Simulation summary

DFT (PBEsol) gives Be2HgZnTe4 (P3m1) a second-order elastic constant C13 of 29.25 GPa, a second-order elastic constant C33 of 117.0 GPa, a second-order elastic constant C44 of 19.50 GPa, a VRH Poisson's ratio of 0.294, an aggregate compressional wave velocity V_P of 3.654 km/s and a shear sound speed (polycrystalline) of 1.973 km/s.
r²SCAN+D3(BJ) gives Cl₂HLa (P6₃/mmc) a softest optical mode frequency at q = 0 (negative if unstable) of 21.96 cm-1.